First-principles data

Within rev-vdW-DF2, Cu2ZrTe3 in P21/m is found to have a V/N of 26 Å³/atom.
Within GGA-PBEsol, C4Nb4V in No. 87 (using the Nb4ZrC4 cell parameters) is found to have a mean density of states in a window of roughly ±0.2 eV centred on E_F of 0.505 states/eV per atom, a spin polarization ratio near the Fermi energy of -5.87 % and a largest local magnetic moment (spin contribution) of 0.743 μ_B.
Within rSCAN, CaCsFeH6Rb in No. 156 is found to have an effective mass of electrons of 0.61 m0.
Within r2SCAN+D3(BJ), CFN in No. 107 is found to have a theoretical minimum direct band gap of 6.733 eV.
Within GGA-PBEsol, Au2CuIn in No. 139 is found to have a mean density of states in a window of roughly ±0.2 eV centred on E_F of 0.278 states/eV per atom and an average Fermi velocity of 13.22 10⁵ m/s.
Within SG4, SiTi in No. 65 is found to have a theoretical band gap E_g of 0.0 eV. Experiment gives SiTi (Pnma) a band gap of 0 eV (metallic, no gap).
HfInMg2 in No. 123 was studied in HSEsol, where its theoretical band gap E_g equals 0.0 eV.
Mo2NiRh in No. 123 was studied in MACE-MPA-0 (machine-learned potential), where its modulus of rigidity (Hill average) equals 116.0 GPa, its polycrystalline Young's modulus (Hill) equals 303.6 GPa, its stiffness matrix element C11 equals 431.9 GPa, its stiffness matrix element C12 equals 183.3 GPa, its stiffness matrix element C13 equals 194.4 GPa and its stiffness matrix element C33 equals 378.6 GPa.
Within DFT-LDA, TaW2Re4 in I4mm (remark: doubtful: it includes the strain energy of another functional's geometry) is found to have an E_form of 0.1 eV per atom.
Within r2SCAN+D3(BJ), CrRhTe in No. 63 (pressurized to 4 GPa) is found to have a V/N of 18 Å³/atom.
Within mBJ, As2Ta in No. 12 is found to have a reflectance at 589 nm of 47.98 %, a refractive index at 589 nm of 4.793, a k (589 nm) of 1.815, a refractive index at 193 nm of 1.734 and a k (193 nm) of 2.782.
FePd5Sb in P4/mmm (-0.75% uniaxial strain along [110]) was studied in GGA-PBEsol, where its mean density of states in a window of roughly ±0.4 eV centred on E_F equals 0.541 states/eV per atom, its largest local magnetic moment (spin contribution) equals 3.416 μ_B, its strain energy E_s equals 0.497 meV atom⁻¹ and its uniaxial normal stress (compression negative) equals -1.315 GPa.
Within DFT-LDA, Ag4Ga in I-42m (remark: doubtful: it includes the strain energy of another functional's geometry) is found to have an E_form of 0.2 eV per atom.
Within optB86b-vdW, NiFe in Pm-3m (remark: without LO-TO splitting) is found to have a highest phonon wavenumber at q = 0 (without LO–TO splitting) of 207 cm⁻¹.
AlLiPdZr in No. 131 was studied in HSEsol, where its theoretical band gap E_g equals 0.0 eV.
Within PET-OMat-S (machine-learned potential), LaSe2Tl in No. 166 is found to have a modulus of rigidity (Hill average) of 18.46 GPa, a polycrystalline Young's modulus (Hill) of 46.91 GPa, a stiffness matrix element C11 of 62.00 GPa, a stiffness matrix element C12 of 19.90 GPa, a stiffness matrix element C13 of 23.71 GPa and a stiffness matrix element C33 of 49.04 GPa.